Computed values

Compound, Symmetry, System, Functional, Remark, Lowest optical phonon frequency at Γ (imaginary shown as negative) [1/cm]
LuNiP₂, P4/nmm, -, HISS, -, -161.2
FePt2Pd6, C2/m, -, EAM (force field), -, 75.10
BaIn₆Sn₂, P4/mmm, -, PBEsol, -, 21.12
Co₂PtNiSi₂, P4̄m2, -, PET-OMat-S (machine-learned potential), -, 133.7
EuCo₄As₃, P4/mmm, -, MACE-MPA-0 (machine-learned potential), -, 69.61
C10H10Cl2HgN6O2, P-1, at 4.5 GPa, PET-OMAD-S+D3(BJ) (machine-learned potential), -, 24.26
ScPt₅Sb, P4/mmm, -, HISS, -, 87.78
Pb₄Rh₂Au₂CN, I4/mmm, -, HSE06, -, -78.02
CaYCo₂Al, Imm2, -, PBEsol, -, 116.1
zinc-blende Si₀.₅Sn₀.₅, -, "(111) biaxial strain, ε = +1.5%", PBEsol, "doubtful: differences from other cells or methods may come from unequal k-meshes, smearings or other settings", 332.2
CoNi3, P4/nmm, -, PET-OMat-S (machine-learned potential), -, 85.09
InGaAlSb₃, Cm, "[001] axis strained by +3%, remaining dimensions unchanged", r2SCAN, -, 51.01
HgWO₄, Cmcm, -, PET-OMAD-S (machine-learned potential), -, -108.4
Ti₃VN₄, Cmmm, -, PET-OMAD-S (machine-learned potential), -, -95.81
Cd₃Zn₃SeTe₅, P3m1, -, PET-MAD-S 1.6 (machine-learned potential), -, 21.11
TiCoCuNi, F4̄3m, -, PBEsol, -, 105.7